Calculated properties

[HISS] O vacancy with added H and F near the a-SiO2/a-InGaZnO4 interface (model 2), 3.2 Å into the amorphous InGaZnO4 from interface 1 (remark: one site in one model; a nearby site is lower; a lower state of another sort isn't counted; a lower structure may be missing; not checked against measurements): binding energy (positive if bound) relative to a free H atom and a free F atom (charge +2 before and after) = 8.42 eV, binding energy (positive if bound) relative to a free H atom and a free F atom (Fermi level at the VBM of amorphous InGaZnO4) = 8.42 eV, binding energy (positive if bound) relative to a free H atom and a free F atom (Fermi level at mid-gap of amorphous InGaZnO4) = 8.42 eV
[HISS] an O vacancy with added H and F near the interface of amorphous Al2O3 on amorphous InGaZnO4, 1.5 Å into the amorphous InGaZnO4 from interface 1 (remark: one site in one model; the carrier is trapped on other atoms nearby; not checked against measurements): binding energy (positive if bound) relative to a free H atom and a free F atom (Fermi level at the CBM of amorphous InGaZnO4) = 8.34 eV
[HSE] an O vacancy with added H and F near the interface of amorphous Al2O3 on amorphous InGaZn4O7, 0.2 Å into the amorphous Al2O3 from interface 1 (remark: one site in one model; not checked against measurements): binding energy (positive if bound) relative to a free H atom and a free F atom (charge 0 before and after) = 7.14 eV
[r²SCAN] V_O with H and F added, near the amorphous HfO2/amorphous In3GaZn2O8 interface, 0.5 Å into the amorphous In3GaZn2O8 from interface 1 (remark: one site in one model; not checked against measurements): binding energy (positive if bound) relative to a free H atom and a free F atom (charge 0 before and after) = 7.39 eV, binding energy (positive if bound) relative to a free H atom and a free F atom (Fermi level at the CBM of amorphous In3GaZn2O8) = 8.10 eV
[HSE] O vacancy with added H and F near the interface of amorphous Al2O3 on bixbyite In2O3(001), 0.0 Å into the bixbyite In2O3 from interface 1 (remark: one site in one model; not checked against measurements): binding energy (positive if bound) relative to a free H atom and a free F atom (charge +2 before and after) = 9.14 eV, binding energy (positive if bound) relative to a free H atom and a free F atom (charge 0 before and after) = 7.21 eV, binding energy (positive if bound) relative to a free H atom and a free F atom (Fermi level at the VBM of bixbyite In2O3) = 9.14 eV, binding energy (positive if bound) relative to a free H atom and a free F atom (Fermi level at mid-gap of bixbyite In2O3) = 9.14 eV, binding energy (positive if bound) relative to a free H atom and a free F atom (Fermi level at the CBM of bixbyite In2O3) = 8.54 eV
[HSE] V_O with H and F added, near the amorphous HfO2/amorphous InGa3Zn2O8 interface, 0.7 Å into the amorphous InGa3Zn2O8 from interface 1 (remark: one site in one model; the passivant doesn't stay bonded at the defect; not checked against measurements): binding energy (positive if bound) relative to a free H atom and a free F atom (charge 0 before and after) = 6.87 eV